DFT results

We ran DFT-r2SCAN on a neutral missing niobium atom in VNbTaN3 (No. 143) (supercell size: 36 atoms, reference: pure elements) and found that its defect formation energy is 4.63 eV. When a neutral silicon-on-hafnium antisite (site 3 of 3) in ordered HfSn0.25Ge0.25Si0.5O4 (No. 115) (supercell size: 24 atoms, reference: pure elements) is calculated with MACE-MPA-0 (machine-learned potential), the defect formation energy is 6.04 eV. When a neutral Mo vacancy (site 1 of 2) in TiMoN2 (P3m1) (32-atom cell, from the pure elements) is calculated with WC (remark: doubtful: it includes the strain energy of another functional's geometry), the defect formation energy is 2.58 eV. We ran DFT-PBE on a neutral Si vacancy (site 7 of 8) in HfTi7Si8 (Pm) (32-atom cell, from the pure elements) (remark: doubtful: it includes the strain energy of another functional's geometry) and found that its defect formation energy is 2.60 eV.